Calculated properties

Calculations on a Zn atom (bonded to 4 O; 4.00 Å from the defect) at an O vacancy holding one H (charge +1; as H on metal; the missing O was bonded to 1 In, 1 Ga and 1 Zn; nearest metals Ga at 1.7 Å, Zn at 2.0 Å, In at 2.3 Å, Ga at 2.8 Å and Ga at 3.3 Å) in InGaZnO4 in a low-density amorphous state at 5.53 g/cm³ with LAK on r2SCAN geometries (remark: such values missed their lab check; a learned potential made the glass; includes a lasting rearrangement of the glass) yield a ⁶⁷Zn quadrupolar coupling constant C_Q of 40.7 MHz. With PBEsol on r2SCAN geometries, we obtain for copper interstitial in amorphous hydrogenated silicon, 10 at.% hydrogen (q = +1, cell-to-cell mean) (remark: not checked against measurements; a learned potential made the glass) a barrier to diffuse 10 Å from its lowest-energy site of 1.05 eV. With r2SCAN+rVV10, we obtain for the reaction Si-O + HCl → Si-Cl + H-O of one molecule with one Si-O bond in fluorinated silica glass (SiOF) at 7 at.% F (simulated as Si36F8O68) (single typical site: bond length 1.62 Å, Si under attack with 4 O neighbors, departing O with 2 Si neighbors and a bond angle of 142°) (remark: barely checked against measurements; the glass is a bond-switching model; probably about 0.2 eV too low, to judge by coupled cluster on molecules; the highest of 2 saddles) a relative TS energy ΔETS (w.r.t. the gas-phase reactant and guest-free glass) of 1.57 eV and a ΔE‡ relative to the molecule's lowest minimum beside the bond of 2.05 eV. Calculations on the reaction APTES → C9H22NO3Si* + H* (by N-H scission, opening one of the surface's Si-O bonds; APTES = (3-aminopropyl)triethoxysilane) on amorphous SiO2 with 4.1 OH per nm² (1.45 nm² cell, gas at 10 Pa) with transition-state theory on r2SCAN+rVV10 (remark: this method missed its lab check on sticking probabilities; a lower path may exist; one patch of a glass that a learned potential made; the product can fall back, so it assumes a further step that takes 1 s; the slab has a lower form; with estimated vibrations) yield a base-10 logarithm of the per-site net rate in s⁻¹ at 150 °C, assuming no competing reactions of -4.5, a base-10 logarithm of the per-site net rate in s⁻¹ at 250 °C, assuming no competing reactions of -5.2, a base-10 logarithm of the per-site net rate in s⁻¹ at 350 °C, assuming no competing reactions of -7.2 and a base-10 logarithm of the per-site net rate in s⁻¹ at 450 °C, assuming no competing reactions of -8.7. Calculations on interstitial F in bixbyite In2O3 (space group Ia-3) (charge 0, spin 1/2, about C1 symmetry, nucleus: In with 6 O at 2.10 to 2.23 Å, 2.11 Å from the atom with the most spin) with r2SCAN on HSE06 geometries (remark: the isotropic part lacks core polarization) yield a ¹¹⁵In isotropic hyperfine constant of -124 MHz and a ¹¹⁵In anisotropic HF coupling A_aniso (A∥ = A_iso + 2A_aniso) of -1.48 MHz. With r2SCAN+rVV10, we obtain for the reaction Si-C + H2O → Si-OH + H-C of one molecule with one Si-C bond in H-containing amorphous SiOCN (11 at.% H, simulated as Si40O40N18C10H14) (attack on one representative Si center with 2 O, 1 N and 1 C neighbors, breaking its 1.88 Å bond to C with 2 H and 2 Si neighbors at 106°, 106° and 129° to that bond) (remark: the glass is a bond-switching model) a ΔZPE of the pre-reaction complex (vs. free molecule + bare glass) of 0.08 eV, a ΔE_ZPE at the TS (vs. free gas + empty glass) of -0.02 eV and a zero-point energy correction to the reaction energy (relative to the free gas and the empty glass) of 0.16 eV. With hybrid DFT (HSE06), we obtain for interstitial O near the a-HfO2/a-InGaZn4O7 interface (inside the amorphous HfO2 film, 1.9 Å off interface 1, +2 state bonded to 2 hafnium and 1 oxygen, -2 state bonded to 4 hafnium) (remark: one site in one model; this method missed its lab check) an isotropic 17O hyperfine splitting constant of the atom bearing the most spin density, in the +1 charge state of -48.2 MHz. With rev-vdW-DF2//r2SCAN+rVV10, we obtain for the reaction H* + H* → H2(g) (recombinative desorption) at neighbouring atoms of two dimers in one row (Si-H and Si-H) on otherwise clean Si(001)-2×1 with an in-plane strain of −3.0% (2.22 nm² surface cell) (remark: r2SCAN+rVV10 missed its lab check on barriers; a state with two lone dangling bonds may have a lower, spin-polarized form) a forward activation energy of 1.63 eV and an activation energy of the reverse reaction starting from the adsorbed products of 0.36 eV. With r2SCAN+rVV10, we obtain for the reaction S(g) → S(surface) on clean Cu(111) surface after uptake of 9.1 S atoms/nm² (0.66 nm² surface cell) (remark: this method missed its lab check; a rebuilt layer, which a real surface needn't reach) a mean energy of reaction for building up this coverage from zero of -4.28 eV. With r2SCAN+rVV10//rev-vdW-DF2, we obtain for the O-transfer step from adsorbed CH2C(O)CHCCH to the Mo(110) surface, CH2C(O)CHCCH* → CH2CCHCCH* + O* (remark: not checked against measurements) a ΔE of reaction with adsorbates at infinite separation of -1.43 eV. Calculations on the reaction H2* + O* → OH* + H* on Ru(0001) precovered with 11.8 O per nm² (1.02 nm² cell) with harmonic transition-state theory on optB88-vdW//rev-vdW-DF2 (remark: the same calculation in rev-vdW-DF2 missed its lab check on clean surfaces' barriers; a stray imaginary mode, so a lower structure may lie near) yield a log10 of the forward rate constant in site⁻¹ s⁻¹ at 200 °C and unit coverages of -0.4, a log10 of the forward rate constant in site⁻¹ s⁻¹ at 300 °C and unit coverages of 1.3 and a log10 of the forward rate constant in site⁻¹ s⁻¹ at 400 °C and unit coverages of 2.4. With HSE06 on r2SCAN geometries, we obtain for Ga substituting for Al at a mixed (a+c) threading dislocation in AlN (space group P6_3mc) (1/3⟨11-23⟩(1-100) slip system, dislocation line along [0001], lowest-energy core configuration found, 1 defect per 10.0 Å of dislocation length) (remark: the same calculation in r2SCAN missed its lab check in Si; may not be converged with the cell's size) a segregation energy to the dislocation for charge state 0, sign chosen so that positive means attraction of 0.29 eV.